Calculated properties

## Se-substituted R3m InGaZnO4 (O-site fraction 1.56%, dopant density 7.7×10²⁰ cm⁻³), layered host with Ga and Zn in separate planes, neutral periodic dopants, site surrounded by 1 Ga and 3 Zn, undoped r2SCAN lattice kept, Wyckoff site symmetry 3m, no SOC
r²SCAN results
remark: not checked against measurements; another form is close in energy, and other methods may prefer it; the valence band edge is ill-defined
calculated Se p gap-level centroid, E − E_VBM: 0.33 eV
calculated onset of the Se p impurity band in the band gap, measured from the valence band top: 0.19 eV
calculated upper edge of the Se p gap level relative to the VBM: 0.44 eV
occupation of the in-gap Se p state: 100 %
Se site projection of the Se p impurity level in the gap: 32 %